| formula | space group | case | functional | remark | result |
|---|---|---|---|---|---|
| wurtzite AlN with Ca on 8.33% of the cation sites and Si on 8.33% of the cation sites | - | stress-free, one quasi-random Al40Ca4Si4N48 cell, uniform polarization reversal through the layered hexagonal structure | r2SCAN+rVV10 | not checked against measurements | ΔEsw (switching barrier) 249.0 meV per formula unit; ΔE between final and initial polarization states, E_final − E_initial, with dopants kept on their original sites 1.9 meV per formula unit; spontaneous polarization Ps (half the switched charge along c) 132.8 μC/cm² |
| clean Si(100)-p(2×2) with buckled dimers | - | N atom (bonded to 2 C and Ta; one of 3 alike) of intact adsorbed Ta(NMe2)5, adsorption density 0.85 nm⁻² | r2SCAN ΔSCF on r2SCAN+rVV10 geometries | not checked against measurements; partly dissociated, with a bond stretched by over 18%; at best metastable, as a reacted form is lower | initial-state part of the N 1s shift (relative to N bonded to 2 C and Ta in gaseous Ta(NMe2)5, 1.45, 1.45 and 2.04 Å from its heavy neighbours) 3.60 eV |
| fcc Ir(001) junction with an O areal density of 6.8 × 10¹⁸ m⁻² between the two Ir leads | - | stacking from bottom to top, close-packed rows parallel | RPBE | the same calculation in r2SCAN missed its lab check; an idealized interface | minimum work of separation 2.63 J/m2 |
| GdScO3 (perovskite) | - | (001) film at +3% biaxial strain, space group Cc, pseudocubic axes a ≤ b | DFT (LDA) | not checked against measurements | lattice constant a 4.021 angstrom; unit-cell dimension b 4.021 angstrom; lattice parameter c 3.898 angstrom; cell volume per formula unit 62.98 Å3; average cation–anion–cation bond angle between linked octahedra 142.7 °; max. cell-angle deviation from 90° 1.5 ° |
| ruthenium (Ru) | P63/mmc | held under 8 GPa hydrostatic compression | DFT (r2SCAN) | - | lattice constant a 2.683 angstrom; lattice parameter c 4.232 angstrom |
| atomic F adsorbed on bare α-quartz SiO2(0001), closed by siloxane bridges | - | 0.70/nm² coverage | r2SCAN+rVV10 | not checked against measurements; a bond of the surface opens | adsorption energy, negative when adsorption is favourable -2.11 eV; adsorption energy relative to ½ F2 -1.25 eV |
| the aqueous cleavage of the Si-As bond of Si(OH)3-AsH2 (a cluster model of arsenic-doped silicon) by HF | - | 3 further explicit waters, etchant at 1 mol/L, associative path | LC-ωPBE-D3(BJ)/SMD//B3LYP-D4 | this method missed its lab check | relative Gibbs energy of the pre-reactive complex (25 °C, separated reactants as zero) 21.5 kJ/mol; Gibbs free energy of the first transition state (Si-F bond formation) relative to the separated reactants at 25 °C 59.8 kJ/mol; free-energy difference at 25 °C (first intermediate, an adduct, minus separated reactants) 41.6 kJ/mol; Gibbs free energy of TS2 (Si–As bond cleavage) relative to the separated reactants at 25 °C 65.3 kJ/mol; G(INT2) − G(separated reactants) at 25 °C (bond broken, new group on the center) 44.3 kJ/mol; G(product complex) − G(separated reactants) at 25 °C -80.6 kJ/mol |
| YCoGa5 | P4/mmm | r2SCAN structure | r2SCAN+SOC + Boltzmann transport with a constant mean free path | the same calculation in r2SCAN missed its lab check; the mean Hall coefficient's sign depends on the scattering that is assumed | low-field ordinary Hall constant at 295 K for a field applied along the a direction (positive if hole-like) 2.17 ×10⁻¹⁰ m³/C; ordinary Hall coefficient R0 in the low-field limit (T = 295 K, H ∥ c, negative for electrons) -1.98 ×10⁻¹⁰ m³/C; ordinary Hall coefficient R0 in the weak-field limit at 295 K, averaged over directions (negative for electron-like carriers) 0.788 ×10⁻¹⁰ m³/C |
| gaseous WF5(NHtBu) | - | name: (tert-butylamido)pentafluorotungsten | binary-encounter-Bethe (BEB) theory on Hartree-Fock orbitals with an ωB97M-V threshold | not checked against measurements; Hartree-Fock's electronic state may differ from DFT's | total electron-impact ionization cross section at the peak 18.9 Å²; electron energy at the ionization cross section maximum 99 eV |
| amorphous InGaZnO4 with 6.9 OH per nm² | - | reaction MoO2Cl2 → MoO2Cl* + Cl* at a full inhibitor layer of aniline (bound by aniline + OH* → C6H6N* + H2O; 4.3 per nm²), less one molecule per cell,, 1.16 nm² cell | r2SCAN+rVV10 | one patch of a glass that a learned potential made; the slab has a lower form | r‡(Mo–O) for the reacting atoms 2.82 angstrom; r‡(Cl–Zn) for the reacting atoms 3.07 angstrom; r‡(Mo–Cl) for the reacting atoms 2.42 angstrom |
| copper (Cu) | Fm-3m | suspended 1.35 nm diameter [100]-oriented nanowire, periodic cell containing 45 atoms | PBEsol on rescaled r2SCAN geometries | this method missed its lab check on elements' work functions | work function 4.45 eV |
| hexagonal gallium nitride | - | Ru incorporated on the Ga sublattice, N↑ − N↓ equivalent to 1 μB at q = +2 and 0 μB at q = +1 | DD-r2SCAN | such values missed their lab check | spectral width of the emission at T = 0 K (e⁻ capture, initial q = +2) 0.42 eV |
| adsorbate-free β-Ga2O3(010) | - | ligand transfer O* + SF4 → O-SF3* + F*, which hands F to a top Ga atom (originally bonded to 3 O), surface unit cell of 1.37 nm² | ωB97M-V//r2SCAN+rVV10 | not checked against measurements; the surface is metastable, as it has a lower form | reaction energy relative to the separated reactants -2.30 eV |
| Hf0.5Zr0.5O2 (T phase, P42/nmc symmetry) | - | epitaxially strained to the (111) plane of the polar phase at -1% biaxial strain, in its own lowest-energy orientation, single Hf16Zr16O64 SQS | HSE06 on r2SCAN+rVV10 geometries | the same calculation in r2SCAN+rVV10 missed its lab check | ΔE vs. polar Pca21 film 48.5 meV per formula unit |
| an isolated pair of neutral Pd and Xe atoms | - | lowest electronic state found, relative to the separate atoms | scalar-relativistic ωB97M-V | not checked against measurements | V(r = 0.8 Å) 695.3 eV; V(r = 0.9 Å) 444.6 eV; V(r = 1 Å) 282.7 eV; V(r = 1.1 Å) 179.3 eV; V(r = 1.2 Å) 114.2 eV; V(r = 1.3 Å) 73.30 eV |
| gaseous Mg(NH2)2 | - | name: diamidomagnesium | binary-encounter-Bethe (BEB) theory on Hartree-Fock orbitals with an ωB97M-V threshold | not checked against measurements | total electron-impact ionization cross section at the peak 8.54 Å²; electron energy at the ionization cross section maximum 68 eV |
| a-HfO2 with a surface OH coverage of 6.7 per nm² | - | reaction O-H* + HfI4 → O-HfI3* + HI at a full inhibitor layer of trimethoxy(propyl)silane (bound by Si(nPr)(OMe)3 + H* → SiC5H13O2* + CH4O; 2.5 per nm²), less one molecule per cell,, surface cell area 1.19 nm², p = 10 Pa | transition-state theory on rev-vdW-DF2//r2SCAN+rVV10 | not checked against measurements; from a constrained structure, not a true saddle; one patch of a glass that a learned potential made; the constraint may raise the top; the true top may be higher; with estimated vibrations | base-10 logarithm of the per-site net rate in s⁻¹ at 150 °C, assuming no competing reactions -0.1; base-10 logarithm of the per-site net rate in s⁻¹ at 250 °C, assuming no competing reactions -0.4; base-10 logarithm of the per-site net rate in s⁻¹ at 350 °C, assuming no competing reactions -0.7 |
| gas-phase reaction MoO2Cl2(PMe3) → MoO2Cl2 + PMe3 | - | - | a collision-limit estimate on r2SCAN-D4//PBE0-D3(BJ) | not checked against measurements | upper bound on log10(k∞/s⁻¹) at 200 °C 7.8; upper bound on log10(k∞/s⁻¹) at 300 °C 9.6; upper bound on log10(k∞/s⁻¹) at 400 °C 10.9 |
| reaction Co(iPr-dad)2* → Co(iPr-dad)* + iPr-dad* on Si-terminated CoSi2(111) precovered with 4.0 I per nm² | - | 1.49 nm² cell, iPr-dad: 1,4-diisopropyl-1,4-diazabutadiene | optB88-vdW//rev-vdW-DF2 | the same calculation in rev-vdW-DF2 missed its lab check on clean surfaces' barriers; the path may rise further; only an estimate, as no saddle converged | activation energy from the adsorbed reactant 1.67 eV; ETS relative to the gas-phase reactant 0.00 eV |
| gaseous GaH(AsH3) | - | name: (arsine)hydridogallium | r2SCAN-D4//ωB97X-D3(BJ) | not checked against measurements | vertical IP 7.70 eV; ionization energy (adiabatic) 7.27 eV; E(neutral) − E(anion) with both at the neutral equilibrium geometry 0.30 eV; adiabatic electron affinity Eea 0.48 eV; vertical detachment energy of the anion 0.52 eV |
| gas-phase dissociative ionization e⁻ + Mo(iPrCp)H2 → Mo(iPrCp)H + H⁺ + 2 e⁻ | - | - | ωB97M-V//ωB97X-D3(BJ) | not checked against measurements; a ground state's spin is unsure | thermochemical reaction threshold ΔE(0 K) 16.29 eV |
| extra O atom at an interstitial site near the amorphous HfO2/amorphous In3GaZn2O8 interface | - | 5.9 Å into the amorphous HfO2 from interface 1, bonded to 2 Hf + 1 O at charge +2, bonded to 3 Hf at charge -2, Fermi level at the VBM of amorphous In3GaZn2O8, against O2 molecules | HISS | one site in one model; includes a wider rearrangement of the stack; the defect moves or rebonds away from this site; not converged with the cell's size; not checked against measurements | E_form(q = +2) -0.59 eV; E_form(q = -2) 4.50 eV |
| amorphous ternary oxide containing gallium and zinc in a mole ratio of 1 to 5 | - | metal with a share of the trapped electrons at an O vacancy (charge 0) | HSE06 ΔSCF on r2SCAN geometries | not checked against measurements; a learned potential made the glass | mean shift in Ga 2p core-electron binding energy (ΔCEBE) across 4 sites where the atom is gallium, measured from that element's average in the defect-free film -0.24 eV; Ga 2p BE shift vs. the defect-free film's Ga mean (lowest of 4 Ga sites) -0.90 eV; Ga 2p core-level shift (CLS) from the mean Ga 2p BE of the defect-free film, maximum across the 4 sites that are Ga 0.08 eV; intersite spread in the chemical shift of the Ga 2p photoelectron binding energy (1σ, restricted to the 4 sites where that atom is Ga) 0.46 eV; mean shift in Zn 2p core-electron binding energy (ΔCEBE) across 10 sites where the atom is zinc, measured from that element's average in the defect-free film 0.25 eV; Zn 2p BE shift vs. the defect-free film's Zn mean (lowest of 10 Zn sites) -0.57 eV |
| Σ17 (334)[1-10] STGB in CsCl-type IrAl | - | - | DFT (PBEsol) | not checked against measurements | GB energy 1.548 J/m2 |